vdW-DF3-opt2 predicts that Ba$_{4}$N$_{2}$HI (space group R$\bar{3}$m) (in the Ba$_{4}$N$_{2}$HBr lattice) has a calculated energy gap of 0.9 eV. DFT (LDA) gives orthorhombic TiPd martensite (strained +1.12% in shear between [001] and [100]) a calculated energy gap of 0.0 eV. PBEsol+D3(BJ) predicts that Na$_{2}$Mg$_{2}$AsBi (space group P4mm) has a calculated energy gap of 0.2 eV. HSEsol gives La$_{2}$Ni$_{2}$GeAs (space group P$\bar{6}$m2) a calculated energy gap of 0.0 eV. DFT (LDA) predicts that CdPb$_{3}$Se$_{2}$STe (space group Cm) has a calculated energy gap of 0.8 eV. WC gives ordered Hf$_{0.5}$Zr$_{0.5}$CoAs (space group P$\bar{4}$m2) (in the HfZrIr$_{2}$As$_{2}$ lattice) a calculated energy gap of 0.6 eV. hybrid DFT (HSE06) gives GeSi9 (space group Imm2) a calculated energy gap of 1.1 eV. hybrid DFT (HSE06) predicts that RbCdIrCl$_{6}$ (space group P312) has a calculated energy gap of 3.8 eV. TASK gives SnPtSSe$_{3}$ (space group P3m1) a calculated energy gap of 0.5 eV. B1WC gives rubidium tribromide (space group P$\bar{1}$) a calculated energy gap of 2.6 eV. HISS gives WTi$_{3}$CN (space group Amm2) a calculated energy gap of 0.0 eV. hybrid DFT (HSE06) predicts that Al$_{6}$P$_{5}$Sb (space group P3m1) has a calculated energy gap of 0.8 eV.